{"formula": "Cu4Hg2SiGeS4Se4", "sg": "P1", "case": "-2.4% biaxial strain in the (010) plane", "xc": "DFT-PBEsol", "energy relative to the unstrained cell [meV/atom]": 10.13, "mean in-plane stress, positive in tension [GPa]": -3.158}
{"formula": "As2STe2", "sg": "P2/m", "xc": "r2SCAN+D3(BJ)", "mean distance from the As site to its 6 nearest neighbours [Å]": 2.812}
{"formula": "TiZr2HfTe8", "sg": "P2/m", "xc": "HSE06+D3(BJ)", "volume [Å³/atom]": 27.0}
{"formula": "Zn2NiIr2Ti3Si", "sg": "Amm2", "xc": "DFT-r2SCAN", "formation energy [eV/atom]": -0.70}
{"formula": "CAl4I6O", "sg": "R3m", "xc": "rVV10", "remark": "without LO-TO splitting", "highest zone-center phonon [cm-1]": 2025}
{"formula": "Pb3Al2La2Ge", "sg": "P3m1", "case": "+1.6% uniaxial deformation along [11-20], cell otherwise fixed", "xc": "DFT-PBEsol", "calculated band gap [eV]": 0.00}
{"formula": "MnCuNaSe2", "sg": "Cm", "case": "under biaxial strain of +1.6% in the (001) plane", "xc": "PBEsol+DMFT", "largest lasting moment of a d shell in the paramagnet [μB]": 4.760, "largest instantaneous moment of a d shell [μB]": 4.786}
{"formula": "Mo2HfSe2Te4", "sg": "P3m1", "case": "constrained to the TiMo2Se2Te4 lattice", "xc": "r2SCAN+rVV10", "density of states within about 0.2 eV of the Fermi level [states/eV per atom]": 0.189}
{"formula": "MoHf4S8Te2", "sg": "P3m1", "xc": "r2SCAN+rVV10", "elastic constant C33 [GPa]": 38.98, "elastic constant C44 [GPa]": 11.16, "Poisson's ratio (Hill average)": 0.217}
{"formula": "WYAs3", "sg": "P21/m", "case": "under biaxial strain of -1.5% in the (001) plane", "xc": "MVS", "median energy of the optical transitions [eV]": 1.420}
{"formula": "I2Br", "sg": "C2", "case": "+1% [100] uniaxial strain", "xc": "DD-r2SCANH", "remark": "doubtful: differences from other cells or methods may come from unequal k-meshes, smearings or other settings", "calculated band gap [eV]": 2.17}
{"formula": "scheelite-type BaWO4", "sg": "I41/a", "case": "started as C2/c", "xc": "PET-OMAD-S (machine-learned potential)", "remark": "doubtful: a label or description may not fit the structure that was computed", "shear modulus (Hill average) [GPa]": 24.54, "Young's modulus (Hill average) [GPa]": 64.86, "elastic constant C11 [GPa]": 94.18, "elastic constant C12 [GPa]": 56.53, "elastic constant C13 [GPa]": 41.80, "elastic constant C33 [GPa]": 81.22}
{"formula": "MoTa3N2", "sg": "P3m1", "case": "under biaxial strain of +1.5% in the (0001) plane", "xc": "HISS+SOC", "density of states within about 0.2 eV of the Fermi level [states/eV per atom]": 0.413, "energy relative to the unstrained cell [meV/atom]": 6.072, "mean in-plane stress, positive in tension [GPa]": 4.708}
{"formula": "Ni2In-type BaF2", "case": "at 8 GPa", "xc": "DFT-PBEsol", "calculated smallest direct gap [eV]": 5.945, "experiment": "BaF2 (fluorite, Fm-3m) at ambient pressure: smallest direct gap 11.0 eV (single crystal, Γ15-Γ1 interband transition, above exciton peak, reflection spectra)"}
{"formula": "ordered Cd0.8Mg0.2O", "sg": "I4/m", "xc": "MACE-MPA-0 (machine-learned potential)", "shear modulus (Hill average) [GPa]": 48.89, "Young's modulus (Hill average) [GPa]": 129.7, "Poisson's ratio (Hill average)": 0.327, "longitudinal speed of sound in a polycrystal [km/s]": 5.153, "transverse speed of sound in a polycrystal [km/s]": 2.614, "elastic Debye temperature [K]": 372.4}
{"formula": "C16H4I4N4", "sg": "P-1", "xc": "HSE06+D3", "volume [Å³/atom]": 15.9}
{"formula": "Rh21PdPt2", "sg": "Immm", "xc": "DFT-PBEsol", "density of states within about 0.4 eV of the Fermi level [states/eV per atom]": 1.446}
{"formula": "C6H8N3O5Re", "sg": "P-1", "case": "at 2 GPa", "xc": "r2SCAN+D3(BJ)", "calculated band gap [eV]": 3.40}
{"formula": "AsAlNSb", "sg": "P3m1", "xc": "DFT (LDA)", "formation energy [eV/atom]": 0.30}
{"formula": "Zr4SiN5", "sg": "R-3m", "case": "at 4 GPa", "xc": "DFT-r2SCAN", "change in volume [%]": -1.573}
{"formula": "Ni2CoMo3Si3", "sg": "P3m1", "xc": "DFT-r2SCAN", "density [g/cm³]": 7.148, "mean distance to the nearest neighbour [Å]": 2.354, "lattice constant a [Å]": 3.804, "lattice constant c [Å]": 10.17, "mean distance from the Mo site to its first shell of neighbours [Å]": 2.592}
{"formula": "ordered Mg0.25Zn0.75Co", "sg": "P4/mmm", "xc": "r2SCAN+SOC", "magnetic moment [μB/atom]": 0.78}
{"formula": "B20 FeSi", "case": "at 12 GPa", "xc": "DFT-r2SCAN", "volume [Å³/atom]": 10.2}
{"formula": "MoSnS4", "case": "2D form", "xc": "DFT-HSE06", "calculated smallest direct gap [eV]": 0.416}
{"formula": "ordered Sn0.5Ge0.5Se", "sg": "Pmn21", "case": "-0.5% [100] uniaxial strain", "xc": "r2SCAN+rVV10", "electron effective mass [m_e]": 0.32}
{"formula": "BiInS2", "sg": "R-3m", "case": "under biaxial strain of +0.8% in the (0001) plane", "xc": "DFT-HSE06", "calculated band gap [eV]": 0.00}
{"formula": "Ni3P2", "sg": "P-4m2", "xc": "DFT-r2SCAN", "formation energy [eV/atom]": -0.40}
{"formula": "AuNi", "sg": "Pm-3m", "xc": "PBEsol+DMFT", "largest lasting moment of a d shell in the paramagnet [μB]": 0.392, "largest instantaneous moment of a d shell [μB]": 1.010, "mass enhancement of the quasiparticles": 2.682}
{"formula": "KNa2P", "sg": "R3m", "xc": "DFT-PBEsol", "remark": "doubtful: the gap is so narrow that the bands may be crossed or inverted", "calculated smallest direct gap [eV]": 0.095}
{"formula": "Ag2SrSiO3Se", "sg": "P1", "xc": "TASK", "electron effective mass [m_e]": 0.31}
{"formula": "ordered BBr1.5I1.5", "sg": "P-6", "case": "at 1 GPa", "xc": "HSE06+D3", "volume [Å³/atom]": 34.0}
{"formula": "SnNiAu2", "sg": "P4/nmm", "xc": "vdW-DF-C09", "density of states within about 0.2 eV of the Fermi level [states/eV per atom]": 0.569}